formula  space group  functional  result  experimental value
RaOs2O6  No. 193  r2SCAN  mass density 8.21 g/cm^3; energy above the convex hull of competing phases 21 meV atom⁻¹; cohesive energy 5.50 eV per atom  -
Cs2AgNiF6  Pmc21  r²SCAN+U  mass density 5.60 g/cm^3; energy above the convex hull of competing phases 27 meV atom⁻¹  -
NaNi3Be2Sb2  No. 166  r²SCAN+rVV10  mass density 6.13 g/cm^3; energy above the convex hull of competing phases 53 meV atom⁻¹; cohesive energy 4.01 eV per atom; density of states at the Fermi level 0.44 per eV per atom  -
Tm3NiGe4  No. 146  PBE  mass density 8.62 g/cm^3; density of states at the Fermi level 0.58 per eV per atom  -
Sr2GaPaO6  No. 14  r2SCAN  mass density 6.90 g/cm^3; energy above the convex hull of competing phases 29 meV atom⁻¹; cohesive energy 6.17 eV per atom  -
MnV2O5  C2/c  r²SCAN+U  mass density 4.64 g/cm^3; energy above the convex hull of competing phases 16 meV atom⁻¹  -
perovskite potassium metatantalate  -  r2SCAN  mass density 7.00 g/cm^3  density 7.022 g/cm³ (cubic perovskite, calculated from crystal structure)
SrMn3O4  No. 47  r²SCAN+U  mass density 5.24 g/cm^3  -
Cr2Pt5Al  No. 65  PBE  mass density 15.36 g/cm^3; energy above the convex hull of competing phases 57 meV atom⁻¹; cohesive energy 5.38 eV per atom; density of states at the Fermi level 0.80 per eV per atom  -
NaLi2Pt2Zn3  No. 160  r2SCAN  mass density 8.85 g/cm^3; energy above the convex hull of competing phases 59 meV atom⁻¹; cohesive energy 2.97 eV per atom; density of states at the Fermi level 0.33 per eV per atom  -
Li6Zr2O7  C2/c  r2SCAN  mass density 3.57 g/cm^3; energy above the convex hull of competing phases -14 meV atom⁻¹; cohesive energy 5.49 eV per atom  -
Cs10Fe2O3Se5  No. 164  r²SCAN+rVV10  mass density 4.12 g/cm^3; energy above the convex hull of competing phases 17 meV atom⁻¹; cohesive energy 3.41 eV per atom  -